Computed values

Task: estimate the r²SCAN result for Mg2GeSn3O6 (Cm).
Answer: mean atomic volume 17 A^3/atom

Task: estimate the r²SCAN result for Cu2CeSi2 (I4/mmm).
Answer: frequency of the lowest Γ-point optical mode (negative values denote imaginary frequencies) 88.09 1/cm